O10Ta3V [Pm], +1.5% biaxial strain parallel to (100)
functional: PET-MAD-S 1.6 (machine-learned potential)
remark: without LO-TO splitting
highest Γ-point phonon frequency: 941 1/cm

BiClTe, free-standing 2D crystal
functional: PBE+D3
remark: without LO-TO splitting
highest Γ-point phonon frequency: 189 1/cm